First-principles data

reaction Al(N(CH3)2)(CH3)* → Al(N(CH3)2)* + CH3* on Mo(111) by rev-vdW-DF2 -> TS Al···C distance (bond cleavage) 3.77 Å, imaginary frequency of the transition state (magnitude, rigid slab) 117 cm^-1, q_Bader(ads) at the TS -0.22 e, ΔE_ZPE‡ for the forward reaction -0.04 eV
InGaZnO4 (amorphous, low density, 5.53 g/cm³), O atom (bonded to 1 In and 2 Ga; 3.48 Å from the defect) at an O vacancy holding two H (charge +2; as one H on metal and a hydroxyl; the missing O was bonded to 2 In and 1 Zn; nearest metals In at 2.1 Å, In at 2.1 Å, Zn at 2.6 Å, Zn at 3.6 Å and Zn at 3.6 Å) by r²SCAN (remark: such values missed their lab check; a learned potential made the glass) -> ¹⁷O QCC (C_Q) 5.61 MHz, asymmetry parameter η of the electric field gradient tensor 0.06
slab model of the tetragonal HfO2 (101) surface (P42/nmc, free-standing, 6 cation layers), indexed on a 3.6 × 3.6 × 5.2 Å cell, bare, doped with 1 Ta for Hf and 1 N for O per 45 Å² cell, dopants in the second cation layer by one-shot HSE06 on r2SCAN+rVV10 orbitals and geometries (remark: not checked against measurements; includes the doped film's leaving its phase; the k-mesh can miss a band edge) -> ionization energy (IE) on the side nearer the dopant atoms 5.39 eV, energy from the valence band maximum to the vacuum level at the far face 7.99 eV, E_vac − E_CBM at the surface near the dopants 1.95 eV, electron affinity (E_vac − EC), far face 4.55 eV, calculated Eg (counting any surface states) 3.44 eV
gaseous BiOCl, name: chlorooxobismuth by ωB97M-V//ωB97X-D3(BJ) (remark: not checked against measurements) -> ionization energy without geometry relaxation 9.92 eV, ionization energy (adiabatic) 9.50 eV, EA_vert 1.87 eV, electron affinity E(optimized neutral) − E(optimized anion) 2.14 eV, anion vertical detachment energy 2.27 eV
Zr:HfO2 in the antipolar Pbca phase, 25 cation% Zr, stress-free, one quasi-random Hf24Zr8O64 cell by HSE06 on r2SCAN+rVV10 geometries (remark: not checked against measurements) -> highest occupied energy level vs. that of the polar Pca2_1 polymorph, aligned on the anions -0.12 eV, anion-aligned conduction band edge, with the polar Pca21 phase's conduction band edge as zero -0.16 eV
the reaction CHCHCHCCH* → CHCHCH* + CHC* on Si-terminated MnP-type RhSi(011) (axes b < a < c) by r2SCAN+rVV10//rev-vdW-DF2 (remark: the same calculation in rev-vdW-DF2 missed its lab check) -> activation energy (Ea) relative to the adsorbed reactant state 1.49 eV
interstitially N-doped Σ5 (210)[001] symmetric tilt GB in CsCl-type RuAl, 2.51 solute atoms per nm² by r2SCAN + Landauer transport (remark: this method missed its lab check on pure metals' clean boundaries; may not be converged) -> increase in resistance-area product over the clean boundary 0.61 fΩ m², Sharvin-corrected specific resistance 2.41 fΩ m², mean electron reflectance 76.4 %, Landauer–Büttiker conductance per unit area 0.3163 ×10¹⁵ S/m²
gas-phase reaction Si(CH3)3(NHSi(CH3)3) + SiH(OSiH3)3 → SiH(CH3)3 + Si(CH3)3(NHSi(OSiH3)3), second reactant: a molecular model of a hydride; surface modeled: silica by transition-state theory with Eckart tunneling on PW6B95-D3(BJ)//ωB97X-D3(BJ) (remark: not checked against measurements) -> log10 k at 100 °C (high-pressure limit, k in cm³ molecule⁻¹ s⁻¹) -34.7, log10 k at 200 °C (high-pressure limit, k in cm³ molecule⁻¹ s⁻¹) -31.1, log10 k at 300 °C (high-pressure limit, k in cm³ molecule⁻¹ s⁻¹) -28.8, log10 k at 400 °C (high-pressure limit, k in cm³ molecule⁻¹ s⁻¹) -27.1
monoclinic As2Se3, substitutional H impurity at the Se site, on the 4e site with 2 As neighbours at a mean 2.41 Å, with the pure elements as reservoirs by r2SCAN+rVV10 with HSE06 band edges (remark: not checked against measurements) -> midgap formation energy 1.19 eV, favoured charge state with the Fermi energy at the middle of the band gap 0.00 e
reaction [Ti(H2O)6]³⁺ + Cl⁻ ⇌ [TiCl(H2O)5]²⁺ + H2O in aqueous solution by ωB97M-V/SMD//B3LYP-D4 with no outer waters (remark: this method missed its lab check; the method's mean absolute error on like measurements is 8.1 log units) -> log stability constant (log₁₀ K) at 25 °C 11.1, standard molar Gibbs energy of reaction at 25 °C -63.1 kJ/mol
aqueous half-reaction [WO2Cl2(H2O)2] + H⁺ + e⁻ ⇌ [WOCl2(OH)(H2O)2] by PBE0-D3(BJ)/SMD//B3LYP-D4 with no outer waters (remark: the same calculation in ωB97M-V/SMD missed its lab check; the method's mean absolute error on like measurements is 0.38 V) -> E° vs SHE -0.06 V
N in place of one Ta atom in the top plane of the Ta(110) surface, N relaxes off the site by r2SCAN+rVV10 on rescaled rev-vdW-DF2 geometries (remark: the same calculation in rev-vdW-DF2 missed its lab check on pure metals) -> energy change on replacing one tantalum atom with nitrogen drawn from gaseous NH3 less 3/2 H2, the removed atom going to solid tantalum -0.71 eV, energy change on moving the impurity to this site from an equivalent site 4.6 Å below the surface -1.43 eV
reaction Rh(acac)3* → Rh(acac)2* + acac* on Al/Rh-terminated RhAl(110), acac: acetylacetonate by r2SCAN+rVV10//rev-vdW-DF2 (remark: this method puts whole depositions too far uphill) -> reaction energy with each species adsorbed separately -2.70 eV
polar orthorhombic HfO2 (Pca21, no. 29), substitutional Ba impurity at the Hf site by r2SCAN with HSE06 band edges + a polaron self-interaction correction (remark: a charge may not be stable; the host's gap may be too narrow; the carriers probably lie mostly on the host's atoms) -> charge-state transition level (2-/-) referenced to the VBM 1.65 eV, charge-state transition level (2-/-) under the CBM 4.44 eV
gaseous CF4, name: carbon tetrafluoride by binary-encounter-Bethe (BEB) theory on Hartree-Fock orbitals with an ωB97M-V threshold (remark: not checked against measurements; its ionization threshold is unsure) -> total electron-impact ionization cross section at 20 eV 0.311 Å², total electron-impact ionization cross section at 30 eV 1.73 Å², total electron-impact ionization cross section at 50 eV 3.70 Å², total electron-impact ionization cross section at 70 eV 4.68 Å², total electron-impact ionization cross section at 100 eV 5.25 Å², total electron-impact ionization cross section at 200 eV 5.08 Å²
diamond cubic Si (Fd-3m), S on Si's site next to interstitial H, net spin 0 μB at charge +1 and 1 μB at charge 0 by HISS + one-dimensional multiphonon theory with HSE06 coupling (remark: depends on the cell's size; from an extrapolated curve; near or past the s-wave limit, so it only shows fast capture; such values missed their lab check badly, and real capture can be far faster) -> σn(T = 300 K) for direct multiphonon capture of an electron at a defect of charge +1 1.7e-13 cm²
amorphous In-Ga-Zn-O (In:Ga:Zn = 1:2:1), O atom (bonded to 2 Ga and 2 Zn; to 2 Ga and 1 Zn without the defect; 3.56 Å from the defect) at an O vacancy holding two H (charge +2; as one H on metal and a hydroxyl; the missing O was bonded to 1 In, 2 Ga and 1 Zn; nearest metals Ga at 1.7 Å, Ga at 2.2 Å, In at 2.4 Å, Zn at 2.5 Å and Zn at 3.6 Å) by r²SCAN (remark: not checked against measurements; a learned potential made the glass; without the cell's charged background, about 0.2 eV higher per unit of positive charge; with the core hole its sign may differ) -> initial-state contribution to the O 1s binding energy shift from the average over O atoms in the defect-free film 0.15 eV, defect-induced initial-state shift in the O 1s binding energy of the same atom 0.04 eV
CCHCCHC* on Ru(0001) by rev-vdW-DF2 (remark: this method missed its lab check) -> E_f (vs. CH4(g), H2(g)) 4.98 eV
Al0.25Ga0.75N(0001)–Al2O3 interface structure, model's 2 O atoms bonded to two Al in the amorphous Al2O3 in a stack by PBEsol on HSE06 geometries (remark: atoms' shifts narrowly missed their lab check; one small model of the interface; the glass has partly ordered) -> mean initial-state ΔBE(O 1s) relative to the a-Al2O3 interior average -1.13 eV, lowest initial-state contribution to the oxygen 1s chemical shift from the mean peak position inside the amorphous Al2O3 -1.24 eV, highest O 1s core-level BE shift excluding final-state effects, referenced to the mean line inside the amorphous Al2O3 -1.03 eV
pristine Cu(111), H2 adsorbed on a full inhibitor layer of pivalic acid (bound by tBuCOOH → C5H9O2* + ½ H2; 3.4 per nm²), 1.48 nm² cell by r2SCAN+rVV10 (remark: this method missed its lab check on layers' densities and losses) -> molecular adsorption energy (negative if bound) -0.24 eV
initially clean wurtzite ZnO(10-10) surface after adsorption of 8.9 HBr molecules per nm², reaction HBr(g) → HBr(surface, split or whole), 1.34 nm² cell by r2SCAN+rVV10 (remark: not checked against measurements; a rebuilt layer, which a real surface needn't reach) -> mean energy change of the reaction on going from zero to this coverage -1.86 eV, avg. reaction energy, initial coverage 6.0 nm⁻², final coverage as stated -1.21 eV
aqueous-phase process SiF3(NH2) + H3PO4 → NH3 + SiF3(OP(O)(OH)2), undissociated molecules at 1 mol/L in pure water, no explicit solvent by LC-ωPBE-D3(BJ)/SMD//B3LYP-D4 (remark: checked against only a few measurements) -> ΔrG(25 °C) -4.1 kJ/mol
gas-phase reaction RuCp2 + Si(OH)4 → Ru(OSi(OH)3)Cp + CpH, second reactant: a molecular model of a silanol, in a model with no Si-H; surface modeled: silica by r2SCAN-D4//ωB97X-D3(BJ) (remark: not checked against measurements; the new group bends back onto the metal, which a surface may not allow) -> enthalpy of reaction at 298 K 221.7 kJ/mol
rutile SnO2, substitutional Se impurity at the O site by HSE06 (remark: an unsure finite-size correction; the host's gap may be too narrow) -> charge-state transition level (4+/6+) referenced to the VBM 0.82 eV